First-principles data

Calculations on a 2D sheet of WVSeS₃ with PET-OMat-S (machine-learned potential) yield an enthalpy of mixing from the two-dimensional end members WVS₄ and WVSe₄ of the same structure type of 1.309 meV/atom.